DFT results

HSE06 on r2SCAN geometries run on amorphous InGaZnO4 (cooled at 3 K/ps), O atom (bonded to 1 In and 2 Ga; to 2 In and 1 Ga without the defect; 2.84 Å from the defect) at interstitial H (charge -1; as H on metal; nearest metals In at 1.8 Å, Ga at 2.1 Å, Ga at 2.6 Å, Ga at 2.8 Å and Ga at 2.8 Å) (remark: such values missed their lab check; a learned potential made the glass; usually not the lowest form at this charge; includes a lasting rearrangement of the glass) finished: C_Q(¹⁷O) = 2.92 MHz